| crystal | space group | case | method | remark | result |
|---|---|---|---|---|---|
| Rb$_{2}$Na$_{3}$ReO$_{6}$ | C2/m | O vacancy, Wyck. 4i, x/a = 0.3, y/b = 0, z/c = 0.67 | r²SCAN with HSE06 band edges | further charges may be stable | 300 K emission peak width (FWHM) for capture of a VBM hole by the +1 charge state 0.61 eV |
| SrSnV$_{2}$O$_{8}$ | C2/c | vanadium vacancy | r²SCAN with HSE06 band edges | - | N$_{unpaired}$ (q = -3) 0.00; N$_{unpaired}$ (q = -4) 1; N$_{unpaired}$ (q = -5) 0.00 |
| rutile SnO2 | P42/mnm | N on O's site | PBE0 | N_O(+5) can rearrange into a lower defect; N_O(+5) may not be converged; N_O(+4) may not be converged; the host may rearrange around N_O(+4); the host may rearrange around N_O(+5) | (+5/+4) level relative to the valence band maximum 0.70 eV |
| Mo9Se11 | P63/m | (0001) surface, ending in Se over 3 Mo, 3 Se and Mo3Se3 | r²SCAN | - | Δz of surface Se (positive away from the slab center) -0.06 Å |
| Sr$_{2}$CaP$_{2}$ | Ibam | interstitial H atom | r²SCAN+rVV10 with HSE06 band edges | - | (+1/-1) level relative to the valence band maximum 0.86 eV; (+1/-1) level's depth below the conduction band minimum 1.10 eV |
| LuRu$_{3}$O$_{9}$(001) | P2$_{1}$/m | 2 O termination above 2 O and Ru$_{2}$O and, on the other side, O termination above 2 Ru | r²SCAN | - | mean surface energy γ 1.16 J m-2; mean surface stress (f$_{xx}$ + f$_{yy}$)/2 (tension positive) 1.0 N/m |
| AgCuInGaTe$_{4}$ | I-4 | interstitial H atom | r²SCAN+rVV10 with HSE06 band edges | - | (+1/-1) level relative to the valence band maximum 0.57 eV; (+1/-1) level's depth below the conduction band minimum 0.53 eV |
| CsBiF$_{6}$ | R-3 | native F interstitial | r²SCAN with HSE06 band edges | - | zero-phonon energy for hole capture at a centre of charge -1 3.23 eV; Franck–Condon shift for hole capture at charge -1 1.10 eV; average vibrational quantum for hole capture by a center of charge -1 22 meV; Huang–Rhys factor (lower bound) for hole capture in the -1 charge state 50.1; classical nonradiative hole-trapping barrier (defect charge -1 before capture) 1.03 eV; photoluminescence peak energy for radiative recombination of a valence-band hole with the defect in charge state -1 2.13 eV |
| ordered LaIn$_{0.5}$Ga$_{0.5}$(001) | P4/mmm | In termination above La | r²SCAN | - | workfunction 4.0 eV |
| SrAu$_{2}$O$_{4}$ | I4$_{1}$/a | La-for-Sr substitution, atomic chemical potentials pinned by the products of host decomposition | r²SCAN with HSE06 band edges | further charges may be stable | midgap formation energy 0.28 eV |
| GaAlO$_{3}$ | Pna2$_{1}$ | Al vacancy, Wyckoff position 4a (0.19, 0.16, 0.41) | r²SCAN with HSE06 band edges | - | zero-phonon line for electron capture in charge state -2 2.16 eV; Franck-Condon shift d$_{FC}$ for capture of an electron by a center of charge -2 1.42 eV; ⟨ħω⟩ (e⁻ capture, initial q = -2) 68 meV; lower bound on the electron–phonon coupling strength (Huang–Rhys S) for electron capture at defect charge -2 20.9; classical ΔE$_{b}$ for nonradiative electron capture at charge -2 0.10 eV |
| ReO3-type ScF$_{3}$(110) | - | half a plane of F termination above ScF, from the bulk band edges | HSE | - | E$_{vac}$ − E$_{VBM}$ 13.2 eV |
| BiTeI | P21/m | interstitial Te, in equilibrium with the phases into which the crystal would decompose | r²SCAN+rVV10 with HSE06 band edges | further charges may be stable | defect formation energy at the valence band maximum (q = +4) 0.26 eV; defect formation energy at the valence band maximum (q = +3) 0.55 eV; defect formation energy at the valence band maximum (q = +2) 0.88 eV; defect formation energy at the valence band maximum (q = +1) 1.34 eV; defect formation energy at the valence band maximum (q = 0) 1.99 eV; defect formation energy at the valence band maximum (q = -2) 5.28 eV |
| BaLu2O4 | Pnma | (001) surface, ending in O over BaO, from the bulk band edges | HSE | - | E$_{vac}$ − E$_{VBM}$ 5.6 eV |
| monoclinic ZrO$_{2}$ | - | F–H defect pair (F$_{i}$–H$_{i}$) | HSE | F_i–H_i can rearrange into a lower defect; F_i can rearrange into a lower defect | pair binding energy (positive if bound) for F$_{i}$ (q = -1) + H$_{i}$ (q = +1) ⇌ (F$_{i}$–H$_{i}$) (q = 0) 0.65 eV; pair binding energy (positive if bound) for F$_{i}$ (q = -1) + H$_{i}$ (q = -1) ⇌ (F$_{i}$–H$_{i}$) (q = -2) -0.07 eV |
| Li$_{4}$WO$_{5}$ | P-1 | native O interstitial | r²SCAN with HSE06 band edges | further charges may be stable | (+3/+2) level relative to the valence band maximum 0.45 eV; (+3/+2) level's depth below the conduction band minimum 4.61 eV; (+2/+1) level relative to the valence band maximum 0.63 eV; (+2/+1) level's depth below the conduction band minimum 4.43 eV; (+1/0) level relative to the valence band maximum 1.78 eV; (+1/0) level's depth below the conduction band minimum 3.28 eV |
| ullmannite-type BiIrSe(110) | - | Bi termination above BiIrSe, from the bulk band edges | HSE | - | EA 3.7 eV |
| ThNF | R-3m | interstitial Th | HSE | further charges may be stable | (+1/0) level relative to the valence band maximum 2.47 eV; (+1/0) level's depth below the conduction band minimum 0.81 eV |
| PdSO$_{4}$(11-1) | C2/c | O termination above SO | r²SCAN | - | depth of empty surface states below the conduction band minimum 0.11 eV; direction-averaged surface stress (tensile positive) -0.4 N/m |
| Cu2HgSiSe4 | Pmn21 | (010) surface, ending in 2 Se over 2 Cu, from the bulk band edges | HSE | - | EA 4.5 eV |
| Ag2In2Te3S | C2 | (20-1) surface, ending in Ag over S, from the bulk band edges | r²SCAN+rVV10 | - | E$_{vac}$ − E$_{VBM}$ 5.4 eV |
| MgSnAsP | I2$_{1}$2$_{1}$2$_{1}$ | Eu-for-Mg substitution | r²SCAN+rVV10 with HSE06 band edges | - | 300 K emission peak width (FWHM) for capture of a CBM electron by the +1 charge state 0.24 eV |
| TlAcI | R-3m | - | r²SCAN+rVV10 | - | computed min. direct gap 0.57 eV; computed E$_{g}$ (with SOC) 0.37 eV |
| ZrVSi(100) | P4/nmm | ZrVSi termination above ZrVSi | r²SCAN | - | surface formation energy 2.5 J m-2 |